First-principles data

With MACE-MPA-0 (machine-learned potential), we obtain for triclinic LuSc5Se4P4 (P-1) a formation enthalpy of -1.41 eV/atom.
Calculations on orthorhombic MnFe11Pt2Pd2 (Amm2) (-2.4% equibiaxial strain in (100), other strain components zero) with PBEsol yield an electronic DOS in a window of about ±0.4 eV centered on the Fermi energy of 1.230 states/eV per atom, a degree of spin polarisation around EF of -17.09 %, a max. atomic spin moment ms of 2.982 Bohr magnetons, an E_strain of 20.41 meV atom⁻¹ and an average in-plane stress (tensile positive) of -11.04 GPa.
Calculations on orthorhombic CrCo5 (Cmmm) with MACE-MPA-0 (machine-learned potential) yield a bulk modulus B0 of 202 GPa.
With HSE06, we obtain for monoclinic Mg4CdZnS6 (P2/m) a formation enthalpy of -1.26 eV/atom.
Calculations on Cu2GeS3 (Cm) (Cm order) with PBEsol (remark: doubtful: it relaxed to a cell whose proportions differ from the given one's by over 8%) yield an electronic DOS in a window of about ±0.4 eV centered on the Fermi energy of 0.361 states/eV per atom and an E − E(Imm2 ordering) of 76.42 meV atom⁻¹.
With PBEsol, we obtain for beta-Al2TiO5 ((001) biaxial strain, ε = +1.2%) a calculated band gap Eg of 2.92 eV.
With PBEsol, we obtain for a two-dimensional (2D) nanosheet of Ge2SeTe (-1.5% equibiaxial in-plane strain) a min. optical phonon freq. at Γ (imag. as negative) of 60.16 cm^-1.
Calculations on orthorhombic Fe5Ir (Cmmm) with r²SCAN yield an average volume per atom of 12.3 Å3/atom.
With MS-B86bl, we obtain for orthorhombic Ba2Sn3Ge (Imm2) an electronic DOS in a window of about ±0.2 eV centered on the Fermi energy of 0.485 states/eV per atom.
Calculations on monoclinic C6H12 (P2_1/c) with HSE06+D3 yield a minimum distance from C to its nearest neighbors of 1.090 Å and a maximum first-shell bond length around carbon of 1.098 Å.
Calculations on monoclinic C2H6N4S2 (P2_1/c) with HSE06+D3 yield a calculated density of 1.666 g/cm3, an average nearest-neighbor distance of 1.157 Å, a lattice constant a of 6.173 Å, a b of 4.551 Å, a lattice constant c of 11.96 Å and an angle between the a and c axes of the conventional cell of 117.0 °.
Calculations on orthorhombic C5H5Br2N (Pca2_1) (at 1.5 gigapascals) with HSE06+D3(BJ) yield a calculated band gap Eg of 3.54 eV.